compound, symmetry, method, remark, ratio of bulk to shear moduli (K/G), v_l [km s⁻¹], shear-wave speed c_s [km s⁻¹], v_m [km s⁻¹], T_Debye [K], "κ_ph,min [W/m·K]"
intermetallic HfCu3, No. 59, r2SCAN meta-GGA, "metallic, and in good metals electrons carry most of the heat", 3.46, 4.40, 2.01, 2.27, 281, 0.81